First-principles data

Within harmonic transition-state theory on rev-vdW-DF2, the reaction CH3NHCH2CH* → CH3NHCH2C* + H* on Ni(111) (remark: this method missed its lab check on barriers) is found to have a log₁₀ of the forward rate constant k_f (s⁻¹) at 200 °C of 9.7, a log₁₀ of the forward rate constant k_f (s⁻¹) at 300 °C of 10.4, a log₁₀ of the forward rate constant k_f (s⁻¹) at 400 °C of 10.8 and a 300 °C reverse rate constant per site at unit coverages, log10(k/s⁻¹) of 7.8.